Calculated properties

orthorhombic YPdSn(001) (Pnma) (terminated by PdSn over Y) was studied in r2SCAN, where its surface energy σ equals 1.45 J/m². orthorhombic Y2SiO4S(010) (Pbcm) (terminated by Y over 2 O) was studied in r2SCAN, where its surface energy σ equals 1.05 J/m². Within r2SCAN, the (001) surface of BiF3 (Pnma) (ending in F (out of 3 F) over 2 F (out of 3 F) and Bi) is found to have a surface energy σ of 0.53 J/m². orthorhombic CaFeGaO4(001) (Cmcm) (terminated by half a layer of CaO2 over FeGaO2, CaO2, FeGaO2, CaO2, FeGaO2, CaO2 and FeGaO2) was studied in r2SCAN+U, where its surface energy σ equals 1.06 J/m². Within r2SCAN, orthorhombic potassium tetrafluoroberyllate(100) (Pnma) (terminated by KF over K) is found to have a surface energy σ of 0.44 J/m². Within r2SCAN, the (10-11) surface of Ca3(PO4)2 (R-3m) (ending in half a plane of Ca over Ca and O) is found to have a surface energy σ of 0.85 J/m². The (0001) surface of LiRh (P-6m2) (ending in half a plane of Li over Rh) was studied in r2SCAN, where its surface energy σ equals 1.28 J/m². Within r2SCAN, cubic HfTi3C4(110) (Pm-3m) (terminated by half a layer of Ti2C2 over HfTiC2) is found to have a surface energy σ of 2.73 J/m². rhombohedral YMg2Ni9(10-11) (R-3m) (terminated by half a layer of Y over Ni) was studied in r2SCAN, where its surface energy σ equals 1.96 J/m². D022 titanium trialuminide(112) (terminated by TiAl3 over TiAl3) was studied in r2SCAN, where its surface energy σ equals 1.62 J/m². tetragonal TiTaC2(100) (P4/mmm) (terminated by half a layer of TaC over TiC) was studied in r2SCAN, where its surface energy σ equals 2.62 J/m². Within r2SCAN, orthorhombic Ti2Ge3Si(010) (Pmma) (terminated by half a layer of TiGeSi over TiGe2) is found to have a surface energy σ of 1.76 J/m².